DFT results

formula	case	method	remark	Al-C distance in the transition state (breaking bond) [Å]	magnitude of the transition state's imaginary frequency (rigid slab) [cm-1]	net Bader charge on the adsorbate in the transition state [e]	zero-point correction to the forward barrier [eV]
reaction Al(dmap)(CH3)2* → Al(dmap)(CH3)* + CH3* on Al/Cu-terminated θ-CuAl2(101)	dmap: 1-dimethylamino-2-propoxide	rev-vdW-DF2	the surface itself rearranges	2.12	46	-0.34	-0.02